Simulation summary

r2SCAN meta-GGA run on face-centered cubic platinum(001) surface, slab thickness = 9.8 Å finished: surface energy = 2.08 J/m²; vs experimental value: Pt (Fm-3m): mean surface energy = 2.28 J/m² (polycrystal)
DFT (PBEsol) run on yttrium niobate (YNbO4) in P2/c, (010) surface, slab thickness = 16.2 Å finished: surface energy = 1.45 J/m²
optB88-vdW run on VW2Si6(001) surface in C222, slab thickness = 6.4 Å (remark: doubtful: it includes the strain energy of another functional's geometry) finished: surface energy = 2.18 J/m²
SG4 run on Ba4PtAg2(110) surface in C2/m, slab thickness = 9.0 Å (remark: doubtful: it includes the strain energy of another functional's geometry) finished: surface energy = 0.57 J/m²
MACE-MPA-0 (machine-learned potential) run on ruthenium dioxide (RuO2) in P42/mnm, (110) surface, slab thickness = 12.6 Å finished: surface energy = 1.09 J/m²
DFT (PBEsol) run on ordered Mg0.8Zn0.2In(101) surface in P4/mmm, slab thickness = 12.6 Å finished: surface energy = 0.67 J/m²
MEAM (force field) run on MnFe3Co(110) surface in Imm2, slab thickness = 6.0 Å finished: surface energy = 1.90 J/m²
DFT (PBEsol) run on TiRh4Al5(110) surface in P4/mmm, slab thickness = 6.3 Å finished: surface energy = 2.07 J/m²
r²SCAN+SOC run on Ag8Sn3(100) surface in C2/m, slab thickness = 9.1 Å finished: surface energy = 0.82 J/m²
SevenNet-l3i5 (machine-learned potential) run on Ta2Mo(110) surface in I4/mmm, slab thickness = 11.3 Å finished: surface energy = 2.10 J/m²
BEEF-vdW run on NbAu4(0001) surface in R-3m, slab thickness = 11.9 Å (remark: doubtful: it includes the strain energy of another functional's geometry) finished: surface energy = 0.54 J/m²
DFT (PBEsol) run on BeAg2SnS4(100) surface in I-42m, slab thickness = 10.5 Å finished: surface energy = 0.68 J/m²
HSEsol+SOC run on MgAuZn2(100) surface in I-4m2, slab thickness = 8.1 Å (remark: doubtful: it includes the strain energy of another functional's geometry) finished: surface energy = 1.10 J/m²
optPBE-vdW run on SrAgZn2In in Imm2, (100) surface, 4.3 Å film (remark: doubtful: it includes the strain energy of another functional's geometry) finished: surface energy = 0.75 J/m²
BEEF-vdW run on Ga3AlP2Sb2(11-20) surface in R3m, slab thickness = 8.2 Å (remark: doubtful: it includes the strain energy of another functional's geometry) finished: surface energy = 0.47 J/m²
r²SCAN+SOC run on Sc4Te4Se(110) surface in C2/m, slab thickness = 7.5 Å (remark: doubtful: it includes the strain energy of another functional's geometry) finished: surface energy = 0.95 J/m²